Simulation summary

AlNi (Pm-3m, no. 221), rhenium atoms randomly occupying nickel lattice sites, c = 11.8/100 per lattice site, or 24% relative to Ni sites only by PBEsol -> typical Re–Re nearest-neighbor distance 2.96 angstrom, typical distance d(Re–Ni) to the closest Ni atom 2.88 angstrom, typical distance d(Re–Al) to the closest Al atom 2.53 angstrom, typical Ni–Ni nearest-neighbor distance 2.83 angstrom, typical distance d(Ni–Al) to the closest Al atom 2.47 angstrom, typical Al–Al nearest-neighbor distance 2.82 angstrom